formula & space group & system & method & remark & ΔE$_{sub}$ [eV] \\
\hline
thortveitite-type In2Ge2O7 & C2/m & Cu substituting for Ge, 1 in 6 & HSE06 hybrid DFT & - & 7.34 \\
trigonal Ba$_3$Sr$_2$In$_4$ intermetallic & P$\bar{3}$m1, #164 & Na incorporated on the Sr sublattice (NaSr), substitution level 1/8 & HSE06 hybrid DFT & doubtful: it includes the strain energy of another functional's geometry & 0.74 \\
tetragonal As$_5$Ga$_7$P$_2$ & I$\bar{4}$m2, #119 & Sb incorporated on the As sublattice (SbAs) (site 3 of 3), substitution level 1/10 & PET-MAD-S 1.6 (machine-learned potential) & - & 0.64 \\
C40 chromium disilicide & P6$_2$22, #180 & Ru incorporated on the Si sublattice (RuSi), substitution level 1/18 & r2SCAN meta-GGA & - & 2.22 \\
monoclinic Pb$_4$S$_5$Se$_2$Sn$_3$ & Cm, #8 & Ge incorporated on the Sn sublattice (GeSn) (site 1 of 3), substitution level 1/9 & DFT-LDA & - & 0.44 \\
fluorite-type platinum dialuminide & - & As incorporated on the Pt sublattice (AsPt), substitution level 1/16 & HSE06 hybrid DFT & doubtful & 1.44 \\
orthorhombic ClO$_4$Y$_3$ & Cmcm, #63 & S incorporated on the O sublattice (SO) (site 1 of 3), substitution level 1/16 & MS-PBEl & doubtful: it includes the strain energy of another functional's geometry & 2.95 \\
MnFeBr4 & R-3m & Se substituting for Br (next to 3 Mn), 1 in 16 & r2SCAN meta-GGA & doubtful: it includes the strain energy of another functional's geometry & 1.39 \\
tetragonal lanthanum iridium indium arsenide (La$_2$Ir$_4$InAs$_3$) & P$\bar{4}$m2, #115 & Ge incorporated on the As sublattice (GeAs) (8-fold site), substitution level 1/12 & r2SCAN+SOC & doubtful: it includes the strain energy of another functional's geometry & 0.00 \\
hexagonal LiBaBi intermetallic & P6$_3$/mmc, #194 & Sb incorporated on the Bi sublattice (SbBi), substitution level 1/8 & r2SCAN+SOC & doubtful: it includes the strain energy of another functional's geometry & -0.41 \\
rhombohedral AlBiO$_3$ & - & Li incorporated on the Bi sublattice (LiBi), substitution level 1/8 & LAK & doubtful: it includes the strain energy of another functional's geometry & 1.84 \\
tetragonal Bi$_2$O$_2$Te (bismuth oxytelluride) & I4/mmm, #139 & Sr incorporated on the Bi sublattice (SrBi), substitution level 1/10 & HSE06 hybrid DFT & doubtful: it includes the strain energy of another functional's geometry & -3.91 \\
orthorhombic strontium yttrium copper selenide (SrYCuSe$_3$) & Cmcm, #63 & Pb incorporated on the Cu sublattice (PbCu), substitution level 1/6 & r2SCAN meta-GGA & - & 3.10 \\
cubic ScNi$_4$Ga intermetallic & F$\bar{4}$3m, #216 & Au incorporated on the Ni sublattice (AuNi), substitution level 1/16 & SevenNet-l3i5 (machine-learned potential) & - & 0.48 \\
rhombohedral Ca$_3$PtNi$_8$ intermetallic & R$\bar{3}$m, #166 & Sr incorporated on the Ca sublattice (SrCa) (20-fold site), substitution level 1/9 & r2SCAN meta-GGA & - & 0.60 \\
rhombohedral Ba$_6$Pt$_2$PdAu intermetallic & R3, #146 & Mn incorporated on the Pt sublattice (MnPt) (site 1 of 2), substitution level 1/6 & MACE-MPA-0 (machine-learned potential) & - & 3.14 \\